Computed values

Ba2Zn3 in R-3m was studied in DFT (LDA), where its formation energy equals -0.07 eV per atom.
Ni2Zn2Ge in P-3m1 was studied in SevenNet-0 (machine-learned potential), where its bulk modulus equals 127 GPa.
Ti2MoAu in P4/mmm was studied in mBEEF, where its volume equals 16.0 Å³ per atom.
Within GAM, V10NiPt in P-1 (remark: doubtful: it includes the strain energy of another functional's geometry) is found to have a formation energy of -0.12 eV per atom.
Within HSE03+SOC, SrCaZr2O6 in Imm2 is found to have a lowest optical phonon at the zone centre (negative if imaginary) of 32.56 cm⁻¹.
Within DFT (r2SCAN), germanium diphosphide (GeP2) in Pa-3 is found to have a formation energy of 0.08 eV per atom.
SrYCuS3 in Cmcm was studied in PET-OMAD-S (machine-learned potential), where its volume equals 20.9 Å³ per atom.
Within HISS, orthorhombic potassium metaniobate (+1.12% shear, axes [001] and [100]) is found to have a calculated smallest direct gap of 5.208 eV.
BaSrMg3O5 in Imm2 was studied in DFT (r2SCAN) (remark: doubtful: the cell and its end members may not have kept one structure), where its energy of mixing from Sr2Mg3O5 and Ba2Mg3O5 in the Immm structure equals 12.09 meV/atom.
TiWGe in I4mm was studied in vdW-DF2, where its density of states within about 0.2 eV of the Fermi level equals 0.459 states/eV per atom and its mean Fermi velocity equals 2.962 10⁵ m/s.
Within WC, Cs2AuH in R-3m is found to have an elastic constant C13 of 9.06 GPa, an elastic constant C33 of 22.16 GPa, an elastic constant C44 of 10.96 GPa, a Poisson's ratio (Hill average) of 0.308, a longitudinal speed of sound in a polycrystal of 1.783 km/s and a transverse speed of sound in a polycrystal of 0.940 km/s.
CaHgSe2 in R-3m was studied in SevenNet-l3i5 (machine-learned potential), where its volume equals 25.9 Å³ per atom.